First-principles data

compound  symmetry  method  bulk modulus B [GPa]
rhombohedral LiInO2  R-3m  MACE-MPA-0 (machine-learned potential)  94